First-principles data

We ran r2SCAN-D4/SMD//B3LYP-D4 on the aqueous cleavage of the Si-Cl bond of SiH(SiH3)2-Cl (a cluster model of silicon after a halogen's etch) by HF (3 further explicit waters, etchant at 1 mol/L, associative path) (remark: this method missed its lab check) and found that its effective activation Gibbs energy at 25 °C (maximum rise above the lowest preceding minimum, reactants included) is 32.3 kJ/mol and its log10(k_Eyring/s⁻¹) per bond at 25 °C with 1 mol/L etchant is 7.1.
When HF-mediated Si–O bond hydrolysis in Si(OH)F2–OSiH3 (SiO2 cluster model) in water (explicit solvation by 3 further H2O, 1 mol dm⁻³ etchant, associative mechanism as an alternative to the lowest route found) is calculated with ωB97M-V/C-PCM//B3LYP-D4 (remark: this method missed its lab check), the effective activation Gibbs energy at 25 °C (maximum rise above the lowest preceding minimum, reactants included) is 62.3 kJ/mol.
When silicon–hydrogen bond cleavage by the NH2O⁻ ion in water for silicon modeled as a SiH(SiH3)2-H cluster (1 M etchant, 3 more waters treated explicitly, associative channel) is calculated with LC-ωPBE-D3(BJ)/SMD//B3LYP-D4 (remark: this method missed its lab check), the effective activation Gibbs energy at 25 °C (maximum rise above the lowest preceding minimum, reactants included) is 75.0 kJ/mol and the log10(k_Eyring/s⁻¹) per bond at 25 °C with 1 mol/L etchant is -0.3.
When aqueous germanium–hydrogen bond oxidation in the GeH(SiH3)(OH)–H cluster model of SiGe with H2O2 as the oxidant (3 extra explicit waters, c(etchant) = 1 mol/L, oxidation in one step) is calculated with PBE0-D3(BJ)/SMD//B3LYP-D4 (remark: this method missed its lab check; B3LYP-D4 and ωB97M-V disagree, so the saddle may be misplaced; ωB97M-V's barriers for Ge and SiGe are far above those from measured etch rates), the effective activation Gibbs energy at 25 °C (maximum rise above the lowest preceding minimum, reactants included) is 126.4 kJ/mol and the log10(k_Eyring/s⁻¹) per bond at 25 °C with 1 mol/L etchant is -9.4.
We ran r2SCAN-D4/SMD//B3LYP-D4 on the aqueous-phase hydrolysis of the Si-Sn linkage by water in the SiH3-SnH3 cluster representing SiGeSn (direct mechanism in pure water, no adduct, 3 extra explicit H2O) (remark: this method missed its lab check) and found that its effective activation Gibbs energy at 25 °C (maximum rise above the lowest preceding minimum, reactants included) is 67.0 kJ/mol and its common logarithm of the transition-state theory (TST) rate per bond per second in pure water at 25 °C is 1.1.
When HF-induced Si–Br bond rupture in SiH3-Br in aqueous media (1 M etchant, 3 more waters treated explicitly, associative channel) is calculated with ωB97M-V/SMD//B3LYP-D4 (remark: this method missed its lab check), the effective activation Gibbs energy at 25 °C (maximum rise above the lowest preceding minimum, reactants included) is 25.8 kJ/mol, the log10(k_Eyring/s⁻¹) per bond at 25 °C with 1 mol/L etchant is 8.3 and the per-bond log_10(k_TST/L mol⁻¹ s⁻¹) at 25 °C in the dilute limit is 8.3.
We ran LC-ωPBE-D3(BJ)/SMD//B3LYP-D4 on the aqueous cleavage of the Si-O bond of Si(OH)3-OB(OH)3⁻ (a cluster model of borosilicate glass) by HF with H3O⁺ (extra explicit H2O: 3, etchant: 1 mol/L, preassociated, mechanism: associative, path: alternative to lowest found) (remark: this method missed its lab check) and found that its effective activation Gibbs energy at 25 °C (maximum rise above the lowest preceding minimum, reactants included) is 57.4 kJ/mol.
When the aqueous-phase hydrolysis of the Ti-O linkage by water in the TiF3-OTi(OH)3 cluster representing TiO2 (neat H₂O, hydrolytic route, 3 added explicit H₂O) is calculated with PBE0-D3(BJ)/SMD//B3LYP-D4 (remark: this method missed its lab check; the metal has fewer neighbors than in many solids, so may react far more easily than its film; the metal may hold too few waters; ωB97M-V's barriers on metals are below measured ones; forms with a further bridge, which can be much lower, were left out), the effective activation Gibbs energy at 25 °C (maximum rise above the lowest preceding minimum, reactants included) is 52.5 kJ/mol and the common logarithm of the transition-state theory (TST) rate per bond per second in pure water at 25 °C is 3.6.
When HCl-induced splitting of InCl2(H2O)-SbH2 (InSb model cluster) at its In–Sb bond under aqueous conditions (microsolvated by 3 additional H2O, c(preassociated etchant) = 1 mol/L, entering ligand first adds to the metal center) is calculated with ωB97M-V/SMD//B3LYP-D4 (remark: this method missed its lab check; the metal has fewer neighbors than in many solids, so may react far more easily than its film; the metal may hold too few waters; ωB97M-V's barriers on metals are below measured ones), the effective activation Gibbs energy at 25 °C (maximum rise above the lowest preceding minimum, reactants included) is 79.6 kJ/mol and the log10(k_Eyring/s⁻¹) per bond at 25 °C with 1 mol/L pre-associated etchant is -1.1.
We ran r2SCAN-D4/SMD//B3LYP-D4 on the aqueous cleavage of the Si-C bond of Si(OH)3-CH=CH2 (a cluster model of a low-k film, as made or after a plasma) by F⁻ (1 M etchant, 3 more waters treated explicitly, associative channel) (remark: this method missed its lab check) and found that its effective activation Gibbs energy at 25 °C (maximum rise above the lowest preceding minimum, reactants included) is 122.9 kJ/mol and its log10(k_Eyring/s⁻¹) per bond at 25 °C with 1 mol/L etchant is -8.7.
When aqueous-phase silicon–oxygen bond cleavage by H3PO4 in hydrogen silsesquioxane modeled as the SiH2(OH)–OSiH3 cluster (explicit solvation by 3 further H2O, 1 mol dm⁻³ etchant, associative mechanism as an alternative to the lowest route found) is calculated with LC-ωPBE-D3(BJ)/SMD//B3LYP-D4 (remark: this method missed its lab check), the effective activation Gibbs energy at 25 °C (maximum rise above the lowest preceding minimum, reactants included) is 66.7 kJ/mol.
When the Si(NH2)2F-NHSiH3 + H3PO4 reaction in water (Si–N bond breaking, silicon nitride cluster model) (no further explicit waters, etchant at 1 mol/L, associative path) is calculated with r2SCAN-D4/SMD//B3LYP-D4 (remark: this method missed its lab check; probably overstates the barrier, as another protonated group would leave first; ωB97M-V's Si-N barriers are far below those from measured etch rates), the ΔG‡(25 °C, largest rise from reactants or any earlier minimum, incl. off-path) is 53.4 kJ/mol and the log10(k_Eyring/s⁻¹) per bond at 25 °C with 1 mol/L etchant is 3.4.